{"compound": "amorphous InGaZnO4 (cooled at 270 K/ps)", "system": "In atom (neighbours O at 2.11, 2.13, 2.16, 2.17, 2.30 and 2.35 Å; nearest metal Zn at 3.06 Å; 4.73 Å from the defect) at an O vacancy holding one H (charge 0; as H on metal; the missing O was bonded to 2 In and 1 Ga; nearest metals Ga at 1.7 Å, In at 2.3 Å, In at 3.3 Å, Ga at 3.5 Å and Zn at 3.7 Å)", "method": "DFT (r2SCAN)", "remark": "not checked against measurements; a learned potential made the glass; this method's Ga and In couplings were 30 to 70% too small in two measured radicals; the isotropic part lacks core polarization; this form is never the stable one in HSE06", "isotropic hyperfine parameter a for In-115 [MHz]": 71.4, "principal hyperfine parameter A_ii of ¹¹⁵In (smallest in magnitude) [MHz]": 69.3, "¹¹⁵In A-tensor principal value (middle by absolute value) [MHz]": 69.5, "¹¹⁵In HFCC (largest-magnitude principal component) [MHz]": 75.4}